First-principles data

r²SCAN gives SrPd₂InGa (P4/nmm) a CIELAB lightness L* of 87, a CIELAB red-green coordinate a* of -2, a CIELAB b* (+ yellow, − blue) of 14 and a C* (CIELAB color) of 15.
r²SCAN gives Pt5PbSi (P4/mmm) a CIELAB lightness L* of 83, a CIELAB red-green coordinate a* of 1, a CIELAB b* (+ yellow, − blue) of 0.00 and a C* (CIELAB color) of 1.